Computed values

According to LAK on r2SCAN geometries, an O atom (bonded to 1 In, 1 Ga and 1 Zn; 3.88 Å from the defect) at an O vacancy holding one H (charge -1; as H on metal; the missing O was bonded to 2 In and 1 Zn; nearest metals In at 1.8 Å, In at 1.8 Å, Zn at 2.0 Å, Ga at 3.0 Å and Ga at 3.4 Å) in non-crystalline InGaZnO₄ formed by cooling at 3 kelvin per picosecond (remark: such values missed their lab check; a learned potential made the glass; metals trap two of the electrons, and in HSE06 such forms are almost never as stable as charge +1) has a quadrupole coupling C_Q of ¹⁷O of 3.74 MHz.